First-principles data

- YAlO3 (space group R-3c), (11-20) surface, 8.0 Å film: DFT-PBE nearest-neighbor distance averaged over all atoms 1.948 Å, geometric slab thickness excluding atomic radii 7.210 Å, minimum interatomic distance 1.839 Å
- monoclinic ZrHfSe2Te2 (space group P2/m), sheet, layer count 2: PBE+D3(BJ) nearest-neighbor distance averaged over all atoms 2.741 Å, thickness excluding van der Waals radii 10.18 Å, average spacing between adjacent layers 6.435 Å
- Sb (antimony), (11-20) film, thickness ≈ 11 Å, Ge substituted for the outermost Sb: DFT-PBE nearest-neighbor distance averaged over all atoms 2.708 Å, thickness excluding van der Waals radii 7.768 Å, substituent–host nearest-neighbor distance in the film 2.740 Å
- WMoVS6 (space group Cm), sheet, 2 layers: r²SCAN+D3(BJ) nearest-neighbor distance averaged over all atoms 2.370 Å, thickness excluding van der Waals radii 9.132 Å, average spacing between adjacent layers 6.013 Å
- Pt2AuAg (space group C2/m), (010) surface, 5.6 Å film: DFT-PBEsol nearest-neighbor distance averaged over all atoms 2.699 Å, geometric slab thickness excluding atomic radii 4.385 Å, minimum interatomic distance 2.656 Å
- pyrite-type ZnSe2 (space group Pa-3), (110) surface, 4.4 Å film: DFT-PBEsol nearest-neighbor distance averaged over all atoms 2.416 Å, geometric slab thickness excluding atomic radii 4.408 Å, minimum interatomic distance 2.396 Å
- monoclinic intermetallic CdIn2(001) surface (space group C2/m), 22.8 Å slab: DFT-PBEsol nearest-neighbor distance averaged over all atoms 3.150 Å, geometric slab thickness excluding atomic radii 20.32 Å, minimum interatomic distance 3.141 Å
- intermetallic PtCu2Al2, (001) film, ~13 Å thick ({110} of the parent tetragonal lattice), outermost Cu replaced by Ni: DFT-PBE nearest-neighbor distance averaged over all atoms 2.475 Å, thickness excluding van der Waals radii 11.65 Å, substituent–host nearest-neighbor distance in the film 2.337 Å
- face-centered cubic ruthenium(111) surface, 10.9 Å slab: DFT-PBEsol nearest-neighbor distance averaged over all atoms 2.597 Å, geometric slab thickness excluding atomic radii 8.539 Å, minimum interatomic distance 2.581 Å
- orthorhombic ordered ZnSe0.5Te0.5(100) surface (space group Pmn2_1), 6.2 Å slab: DFT-PBEsol nearest-neighbor distance averaged over all atoms 2.444 Å, geometric slab thickness excluding atomic radii 4.629 Å, minimum interatomic distance 2.366 Å
- trigonal CuInO2 (copper indium oxide) (space group P3m1), (11-20) face, 5.2 Å slab: DFT-PBE nearest-neighbor distance averaged over all atoms 1.995 Å, geometric slab thickness excluding atomic radii 3.710 Å, minimum interatomic distance 1.900 Å
- α-titanium tribromide, sheet, 1-layer: PBE+D3(BJ) nearest-neighbor distance averaged over all atoms 2.575 Å, thickness excluding van der Waals radii 3.031 Å, unit cell dimension a 6.312 Å
- C40 tantalum digermanide(0001) surface, 9.0 Å slab: DFT-PBEsol nearest-neighbor distance averaged over all atoms 2.602 Å, geometric slab thickness excluding atomic radii 7.102 Å, minimum interatomic distance 2.553 Å
- NaCl-type lutetium nitride(001) surface, 11.9 Å slab: DFT-PBE nearest-neighbor distance averaged over all atoms 2.301 Å, geometric slab thickness excluding atomic radii 9.336 Å, minimum interatomic distance 2.281 Å
- rhombohedral sodium chromium selenide (NaCrSe2) (space group R-3m), (11-20) face, 5.6 Å slab: DFT (r2SCAN) nearest-neighbor distance averaged over all atoms 2.587 Å, geometric slab thickness excluding atomic radii 4.247 Å, minimum interatomic distance 2.440 Å
- orthorhombic InB2P3(100) surface (space group Imm2), 5.1 Å slab: DFT-PBEsol nearest-neighbor distance averaged over all atoms 2.044 Å, geometric slab thickness excluding atomic radii 4.151 Å, minimum interatomic distance 1.924 Å
- Sn2Pb2SeS5, sheet: rev-vdW-DF2 nearest-neighbor distance averaged over all atoms 2.656 Å, thickness excluding van der Waals radii 7.349 Å, unit cell dimension a 3.827 Å, cell parameter along the b axis 6.619 Å, average nearest-neighbor distance around Se (CN = 3) 2.757 Å, average nearest-neighbor distance around S (CN = 3) 2.650 Å
- TaN (tantalum nitride), (11-20) film, thickness ≈ 7 Å, V substituted for the outermost Ta: DFT (LDA) nearest-neighbor distance averaged over all atoms 2.061 Å, thickness excluding van der Waals radii 5.354 Å, substituent–host nearest-neighbor distance in the film 1.933 Å
- rhombohedral PbBaSSe(11-20) surface (space group R3m), 4.5 Å slab: DFT-PBE nearest-neighbor distance averaged over all atoms 2.791 Å, geometric slab thickness excluding atomic radii 2.126 Å, minimum interatomic distance 2.676 Å
- rhombohedral ordered PbS0.5Se0.5(11-20) surface (space group R-3m), 6.5 Å slab: DFT-PBE nearest-neighbor distance averaged over all atoms 2.937 Å, geometric slab thickness excluding atomic radii 4.313 Å, minimum interatomic distance 2.890 Å
- hexagonal intermetallic AlCu(11-20) surface (space group P-6m2), 7.0 Å slab: DFT-PBE nearest-neighbor distance averaged over all atoms 2.500 Å, geometric slab thickness excluding atomic radii 5.646 Å, minimum interatomic distance 2.478 Å
- hexagonal intermetallic LaY(10-10) surface (space group P6_3/mmc), 6.4 Å slab: DFT-PBE nearest-neighbor distance averaged over all atoms 3.451 Å, geometric slab thickness excluding atomic radii 5.165 Å, minimum interatomic distance 3.406 Å
- trigonal VBGe2(11-20) surface (space group P3m1), 7.2 Å slab: DFT-PBEsol nearest-neighbor distance averaged over all atoms 2.110 Å, geometric slab thickness excluding atomic radii 6.906 Å, minimum interatomic distance 1.781 Å
- rhombohedral ScCuAsCl (space group R3m), sheet, layer count 2: PBE+D3(BJ) nearest-neighbor distance averaged over all atoms 2.465 Å, thickness excluding van der Waals radii 11.00 Å, average spacing between adjacent layers 7.016 Å
- In6Al, (100) film, about 12 Å thick, with Mg for the outermost In: DFT-PBE nearest-neighbor distance averaged over all atoms 3.067 Å, thickness excluding van der Waals radii 9.427 Å, substituent–host nearest-neighbor distance in the film 2.939 Å
- TiCoBi (space group F-43m), (110) surface, 4.2 Å film: DFT (r2SCAN) nearest-neighbor distance averaged over all atoms 2.292 Å, geometric slab thickness excluding atomic radii 2.981 Å, minimum interatomic distance 2.102 Å
- monoclinic CdSnO3 (cadmium metastannate) (space group C2/m), (001) face, 7.2 Å slab: DFT-PBE nearest-neighbor distance averaged over all atoms 2.071 Å, geometric slab thickness excluding atomic radii 7.150 Å, minimum interatomic distance 2.042 Å
- ferroelectric orthorhombic zirconia(100) surface, 10.5 Å slab: DFT-PBEsol (remark: doubtful: the cells may differ in a second way, such as a distortion that only some of them made, so their differences needn't come from the stated change) nearest-neighbor distance averaged over all atoms 2.029 Å, minimum interatomic distance 2.019 Å
- rock-salt lanthanum arsenide(001) surface, 6.2 Å slab: DFT-PBE nearest-neighbor distance averaged over all atoms 2.985 Å, geometric slab thickness excluding atomic radii 3.048 Å, minimum interatomic distance 2.985 Å
- rhombohedral ordered Sc0.75In0.25N(11-20) surface (space group R-3m), 4.8 Å slab: DFT-PBEsol nearest-neighbor distance averaged over all atoms 2.171 Å, geometric slab thickness excluding atomic radii 3.318 Å, minimum interatomic distance 2.062 Å
- AuCd-type IrMo(100) surface, 11.1 Å slab: DFT-PBE nearest-neighbor distance averaged over all atoms 2.666 Å, geometric slab thickness excluding atomic radii 8.789 Å, minimum interatomic distance 2.642 Å
- rhombohedral CoAl (cobalt aluminide) (space group R-3m), (11-20) face, 6.7 Å slab: DFT-PBEsol nearest-neighbor distance averaged over all atoms 2.415 Å, geometric slab thickness excluding atomic radii 5.524 Å, minimum interatomic distance 2.334 Å